Computed values

monoclinic Ag₃Sn₆As (silver tin arsenide) [P2₁/m]; PET-MAD, harmonic, on a structure that the potential relaxed and DFT didn't; MLIP-predicted lowest ω_opt(Γ) (< 0 if imaginary) 4 1/cm; maximum phonon frequency at Γ from a machine-learned interatomic potential (no NAC) 226 1/cm; lowest phonon frequency at cell-doubling wavevectors from a machine-learning potential (negative if imaginary) 2 1/cm; MLIP minimum phonon frequency ω_min (negative if imaginary, otherwise 0) 0 1/cm; highest phonon frequency from a machine-learned interatomic potential 228 1/cm; average vibrational frequency calculated with a machine-learned force field 115 1/cm